Q: What does HSE06 ΔSCF on r2SCAN+rVV10 geometries give for an N atom (in C10H23MoN3; bonded to 2 C and Mo) of the adsorbed product of the step O-Mo(NtBu)2(NMe2)* + O → O-Mo(NtBu)2(NMeCH2)* + OH (earlier: Mo(NtBu)2(NMe2)2 binds at O-H and loses NMe2 as HNMe2) on α-cristobalite SiO2(101) surface with 4.9 single silanol groups per nm² (coverage 0.61 per nm²) (remark: not checked against measurements; the product may have lower forms)?
A: The core-level N 1s binding-energy shift (relative to N bonded to 2 C and Mo in gaseous Mo(NtBu)2(NMe2)2) is 2.13 eV.

Q: What does HSE06 ΔSCF on r2SCAN+rVV10 geometries give for an N atom (in C7H14HfN3; bonded to 2 H, N and Hf; donating an H bond to N) of the adsorbed product of the step N-Hf(C5H5)(NMe2)2* + N2H4 → N-Hf(C5H5)(NMe2)(NHNH2)* + HNMe2 (earlier: HfCp(NMe2)3 binds at N-H and loses NMe2 as HNMe2) on (0001) surface of β-Si3N4 with NH2 and NH coverages of 6.0 and 6.0 nm⁻² (coverage 0.67 per nm²) (remark: not checked against measurements; the product may have lower forms)?
A: The N 1s core-level shift (CLS) from the line of N with bonds to 2 H and to N in gas-phase N2H4 is -1.31 eV.